{"compound": "pristine tungsten (110) substrate", "system": "surface W atom (bonded to 10 W, and to F of the adsorbate; level with the adsorbate-free surface's top heavy atom; one of 4 alike) beside reacted NF3 (split into N (on W) and 3 × F (on W)), coverage 0.88 × 10¹⁴ cm⁻²", "method": "PBEsol ΔSCF on r2SCAN+rVV10 geometries", "remark": "its lab check passed, but had no case like this; other products may be lower", "core-level W 4f7/2 binding energy (from the Fermi level, calibrated to one measured line) [eV]": 31.39, "core-level W 4f7/2 binding-energy shift (relative to the substrate's own line) [eV]": 0.00}
{"compound": "W(110)/m-HfO2(010)/W(110) stack with 5.6 extra O atoms per nm²", "system": "W atom (bonded to 2 O at 2.06 to 2.43 Å and 8 W at 2.60 to 3.27 Å; in the electrode's outer plane) in a stack", "method": "PBEsol ΔSCF on r2SCAN geometries", "remark": "atoms' shifts narrowly missed their lab check; one small model of the interface", "core-level W 4f7/2 binding energy (from the Fermi level, calibrated to one measured line) [eV]": 31.12, "core-level W 4f binding-energy shift (relative to the mean line inside the electrode) [eV]": -0.02, "initial-state part of the W 4f shift (relative to the mean line inside the electrode) [eV]": 0.11, "final-state (screening) part of the W 4f shift (relative to the mean line inside the electrode) [eV]": -0.13}